[HISS + one-dimensional multiphonon theory with HSE06 coupling] monoclinic HfO2 (P2_1/c, no. 14), cobalt in an interstitial position (Co_i), total magnetic moment 2 μB for q = +1 and 1 μB for q = 0, metastable configuration at q = 0 (remark: near or past the s-wave limit, so it only shows fast capture; such values missed their lab check badly, and real capture can be far faster): direct multiphonon capture cross-section at 300 K (electron capture at charge +1) = 3.6e-13 cm²
[r2SCAN + one-dimensional multiphonon theory with HSE06 coupling] 4H-SiC (P6_3mc, no. 186), iron in an interstitial position (Fe_i), total magnetic moment 0 μB for q = +2 and 1 μB for q = +1, metastable configuration at q = +1 (remark: such values missed their lab check badly, and real capture can be far faster): direct multiphonon capture cross-section at 300 K (hole capture at charge +1) = 3e-20 cm²